DFT results

Compound & Space group & Case & Theory & Remark & Result \\
\hline
monoclinic hafnium oxide & #14 & F incorporated on the O sublattice next to Mg incorporated on the Hf sublattice, charge 0, spin 1/2, on the O site with 3 Hf at a mean 2.08 Å, about C1 symmetry, nucleus: O with 3 Hf at 2.04 to 2.18 Å, 2.64 Å from the atom with the most spin & DFT-HSE06 & this charge is never the stable one & ¹⁷O A$_{iso}$ -13.9 MHz; anisotropic ¹⁷O hyperfine coupling constant b (A∥ = a + 2b) -10.8 MHz; spin density integrated over the atom's Voronoi cell 0.061 electrons; integrated s spin density inside the atomic PAW sphere 0.002 electrons; net p-electron spin within the atom's projector augmented-wave sphere 0.055 electrons \\
beta-Ga2O3 & C2/m & Bi on Ga's site, charge +1, spin 1/2, on the Ga site with 6 O at a mean 2.00 Å, about Cs symmetry, nucleus: O with 2 Ga at 1.86 to 1.97 Å and 1 Bi at 2.14 Å, 2.14 Å from the atom with the most spin, mean of 2 alike & DD-PBE0 on HSE06 geometries & - & ¹⁷O A$_{iso}$ -68.0 MHz; anisotropic ¹⁷O hyperfine coupling constant b (A∥ = a + 2b) -27.3 MHz; ¹⁷O quadrupolar coupling constant C$_Q$ 5.43 MHz; spin density integrated over the atom's Voronoi cell 0.157 electrons \\
alpha-quartz silica & - & Al incorporated on the Si sublattice next to Na in an interstitial position, charge -1, spin 1/2, about C1 symmetry, nucleus: O with 2 Si at 1.59 to 1.71 Å, 1.71 Å from the atom with the most spin & DFT-HSE06 & this charge is never the stable one & ¹⁷O A$_{iso}$ -147 MHz; anisotropic ¹⁷O hyperfine coupling constant b (A∥ = a + 2b) -14.8 MHz; ¹⁷O quadrupolar coupling constant C$_Q$ -4.32 MHz; quadrupolar asymmetry parameter η$_Q$ 0.71; spin density integrated over the atom's Voronoi cell 0.116 electrons; integrated s spin density inside the atomic PAW sphere 0.016 electrons \\
corundum (alumina) & - & Ta incorporated on the Al sublattice, charge 0, spin 1, about C3 symmetry, nucleus: O with 3 Al at 1.84 to 2.01 Å and 1 Ta at 2.11 Å, 2.11 Å from the atom with the most spin, mean of 3 alike & PBEsol on HSE06 geometries & - & ¹⁷O A$_{iso}$ -0.52 MHz; anisotropic ¹⁷O hyperfine coupling constant b (A∥ = a + 2b) -1.48 MHz; ¹⁷O quadrupolar coupling constant C$_Q$ 2.49 MHz; spin density integrated over the atom's Voronoi cell 0.058 electrons \\
zircon-type hafnium silicate & - & N incorporated on the O sublattice next to a Si-on-Hf antisite defect, charge -2, spin 1/2, about C1 symmetry, nucleus: O with 1 Si at 1.60 Å and 1 Hf at 2.01 Å, 2.55 Å from the atom with the most spin & r²SCAN on HSE06 geometries & in a test radical the isotropic part was over 25% off the all-electron value & ¹⁷O A$_{iso}$ -17.1 MHz; anisotropic ¹⁷O hyperfine coupling constant b (A∥ = a + 2b) -3.41 MHz \\
rock-salt magnesium oxide & - & Al incorporated on the Mg sublattice next to N incorporated on the O sublattice, charge +1, spin 1/2, about C2v symmetry, nucleus: O with 1 Al at 1.99 Å and 5 Mg at 2.10 to 2.24 Å, 2.81 Å from the atom with the most spin, mean of 4 alike & PBEsol on HSE06 geometries & - & ¹⁷O A$_{iso}$ -0.70 MHz; anisotropic ¹⁷O hyperfine coupling constant b (A∥ = a + 2b) -3.33 MHz; ¹⁷O quadrupolar coupling constant C$_Q$ -1.52 MHz; spin density integrated over the atom's Voronoi cell 0.018 electrons \\
zircon-type ZrSiO$_4$ & - & La incorporated on the Zr sublattice, charge +1, spin 1, about C1 symmetry, nucleus: O with 1 Si at 1.66 Å and 2 Zr at 2.23 to 2.29 Å, 5.67 Å from the atom with the most spin & PBEsol on HSE06 geometries & the defect's images may have set the spin's place & ¹⁷O A$_{iso}$ -10.9 MHz; anisotropic ¹⁷O hyperfine coupling constant b (A∥ = a + 2b) -19.2 MHz; spin density integrated over the atom's Voronoi cell 0.247 electrons \\
rutile SnO2 & P42/mnm & Ru on Sn's site, charge 0, spin 1, about D2h symmetry, nucleus: O with 3 Sn at 2.06 to 2.07 Å, 4.25 Å from the atom with the most spin, mean of 8 alike & PBEsol on HSE06 geometries & - & ¹⁷O A$_{iso}$ -0.38 MHz; anisotropic ¹⁷O hyperfine coupling constant b (A∥ = a + 2b) -0.42 MHz; ¹⁷O quadrupolar coupling constant C$_Q$ 6.51 MHz; spin density integrated over the atom's Voronoi cell 0.004 electrons \\
monoclinic ZrO2 & P21/c & Mn on Zr's site, charge 0, spin 3/2, about C1 symmetry, nucleus: O with 1 Mn at 1.85 Å and 2 Zr at 2.10 Å, 1.85 Å from the atom with the most spin & PBEsol on HSE06 geometries & - & ¹⁷O A$_{iso}$ -0.33 MHz; anisotropic ¹⁷O hyperfine coupling constant b (A∥ = a + 2b) 4.08 MHz; ¹⁷O quadrupolar coupling constant C$_Q$ -4.38 MHz; spin density integrated over the atom's Voronoi cell 0.017 electrons \\
A-lanthanum oxide & - & O-site vacancy next to H in an interstitial position, charge -3, spin 1, on the O site with 4 La at a mean 2.39 Å, about C3v symmetry, nucleus: O with 4 La at 2.34 to 2.43 Å, 2.39 Å from the atom with the most spin, mean of 6 alike & DFT-HSE06 & not fully relaxed & ¹⁷O A$_{iso}$ -1.28 MHz; anisotropic ¹⁷O hyperfine coupling constant b (A∥ = a + 2b) -0.89 MHz; ¹⁷O quadrupolar coupling constant C$_Q$ 0.64 MHz; quadrupolar asymmetry parameter η$_Q$ 0.61; spin density integrated over the atom's Voronoi cell 0.046 electrons; net p-electron spin within the atom's projector augmented-wave sphere 0.006 electrons \\
antiferrodistortive strontium titanate & - & Mg incorporated on the Ti sublattice next to H in an interstitial position, charge 0, spin 1/2, about C1 symmetry, nucleus: O with 2 Ti at 1.95 to 1.98 Å and 3 Sr at 2.61 to 2.77 Å, 2.68 Å from the atom with the most spin & r²SCAN on HSE06 geometries & this charge is never the stable one; some of the distortion may be the host's own; in a test radical the isotropic part was over 25% off the all-electron value & ¹⁷O A$_{iso}$ -10.8 MHz; anisotropic ¹⁷O hyperfine coupling constant b (A∥ = a + 2b) -11.2 MHz \\
B4 zinc oxide & - & Cu incorporated on the Zn sublattice next to S incorporated on the O sublattice, charge +2, spin 1/2, about C1 symmetry, nucleus: O with 1 Cu at 1.82 Å and 3 Zn at 1.97 to 2.03 Å, 1.82 Å from the atom with the most spin, mean of 2 alike & PBEsol on HSE06 geometries & - & ¹⁷O A$_{iso}$ -8.68 MHz; anisotropic ¹⁷O hyperfine coupling constant b (A∥ = a + 2b) -15.4 MHz; ¹⁷O quadrupolar coupling constant C$_Q$ -1.41 MHz; spin density integrated over the atom's Voronoi cell 0.092 electrons \\